Calculated properties

## Ni₂OSBr₂ (Pmm2, no. 25)
r²SCAN+rVV10 results
net moment: 0.33 μB/atom

## CuRh (Pmma, no. 51), uniaxially strained by +2.4% along [010]
revTPSS results
net moment: 0.44 μB/atom